Compound & Symmetry & System & Theory & Remark & Result & experimental value \\
\hline
Be$_{2}$Pb$_{2}$As$_{3}$P & R3m & - & PBEsol & - & average volume per atom 23 Å3/atom & - \\
CrSi2-type TaGe$_{2}$ & - & - & PBEsol & - & formation energy from the elements -0.3 eV atom⁻¹ & - \\
In2AlSb3 & I-4m2 & - & PBEsol & - & average volume per atom 33 Å3/atom & - \\
CoNiCu$_{2}$Al$_{6}$ & P3m1 & - & PBEsol & - & lattice constant a 4.041 Å; cell length c 9.821 Å; mass density 4.862 g/cm3; average nearest-neighbor distance 2.416 Å; minimum distance between any two atoms 2.371 Å & - \\
ZrGe & Fm-3m & (001) surface, 16.2 Å film & PBEsol & - & electronic density of states near the Fermi level (within about 0.2 eV) 0.211 states/eV per atom & - \\
theta-Al$_{2}$O$_{3}$ & C2/m & (001)-oriented surface, 21.9 Å thick film & PBE+D3(BJ) & - & theoretical minimum direct band gap 2.904 eV & bulk Al2O3 (α, R-3c): band gap 8.7 eV (single crystal) \\
NbMoN$_{2}$ & P$\bar{6}$m2 & - & PET-OMat-S (machine-learned potential) & - & Hill-averaged shear modulus G$_{H}$ 154.2 GPa; polycrystalline Young's modulus (Hill) 398.4 GPa; stiffness matrix element C11 500.7 GPa; stiffness matrix element C12 226.2 GPa; stiffness matrix element C13 219.7 GPa; stiffness matrix element C33 531.6 GPa & - \\
NaCl-type SnSe & - & V$_{\mathrm{Sn}}$ (q = 0) center, 32-atom simulation cell, Se-rich chemical potentials & PET-MAD-S 1.6 (machine-learned potential) & - & E$_{f}$ -0.2 eV & - \\
Sn3GeS4Se4 & P3m1 & - & PET-OMat-S+D3(BJ) (machine-learned potential) & - & stiffness matrix element C44 9.13 GPa; Poisson's ratio (Voigt–Reuss–Hill average) 0.275 & - \\
wurtzite CdTe & P63mc & (10-10) surface, 15.7 Å film & LDA & - & ionization energy 5.4 eV & CdTe (phase not stated): ionisation energy 5.78 eV (p-type, quoted as hole affinity) \\
LiFeP & P4/nmm & V$_{\mathrm{P}}$ (q = 0) center, 24-atom supercell, referenced to the pure elements & r²SCAN & doubtful: it includes the strain energy of another functional's geometry & E$_{f}$ 2.4 eV & - \\
L12 ZrIr$_{3}$ & Pm$\bar{3}$m & (111)-oriented surface, 9.2 Å thick film & PET-OMat-S (machine-learned potential) & - & γ$_{surf}$ 2.1 J/m² & - \\
In$_{2}$GaP$_{3}$ & Imm2 & (010)-oriented surface, 18.2 Å thick film & WC & - & ionization energy 5.0 eV & - \\
Au$_{3}$Mg$_{2}$ & P$\bar{3}$m1 & - & LDA & - & electronic density of states near the Fermi level (within about 0.2 eV) 0.304 states/eV per atom & - \\
Sr$_{2}$PdO$_{3}$ & - & (001) thin film, ~13 Å thick, outermost Sr replaced by Pb & PBEsol & doubtful & work function 3.8 eV & - \\
RbBSe$_{3}$ & P2$_{1}$/c & (001)-oriented surface, 8.9 Å thick film & HSE06@PBE & - & theoretical minimum direct band gap 2.715 eV & - \\
rhodochrosite (manganese(II) carbonate) & R$\bar{3}$c & - & SCAN & - & max. atomic spin moment m$_{s}$ 4.575 μ_B & ordered moment 5 μB (calcite, for Mn) \\
SiS$_{2}$ & - & (110) thin film, ~14 Å thick, outermost S replaced by Se & HSE06 & - & theoretical band gap 3.1 eV & - \\
4H-GaSe & - & - & LDA & doubtful: it includes the strain energy of another functional's geometry & formation energy from the elements -0.5 eV atom⁻¹ & GaSe (phase not stated): formation enthalpy -145 kJ/mol, or -0.7514 eV/atom (single crystal, 298.15 K, combustion and synthesis calorimetry) \\
zinc-blende GeC & F-43m & As substituting for C, 1 in 16 & PBE0 & doubtful & net spin magnetic moment per cell 0.250 μ_B; max. atomic spin moment m$_{s}$ 0.005 μ_B & - \\
Ga3Al2P4As & Cm & neutral H interstitial, 30-atom cell, from the pure elements & PET-OMat-S (machine-learned potential) & - & E$_{f}$ 1.3 eV & - \\
GeSi3C3Sn & P3m1 & In substituting for Ge, 1 in 4 & LDA & - & electronic density of states near the Fermi level (within about 0.4 eV) 0.175 states/eV per atom & - \\
SnC$_{2}$Si$_{2}$ & Cm & - & PBEsol & - & electronic density of states near the Fermi level (within about 0.4 eV) 0.221 states/eV per atom & - \\
Zr$_{3}$CN$_{2}$ & P$\bar{3}$m1 & (10$\bar{1}$0)-oriented surface, 5.6 Å thick film & PBEsol & - & electronic density of states near the Fermi level (within about 0.2 eV) 0.508 states/eV per atom & - \\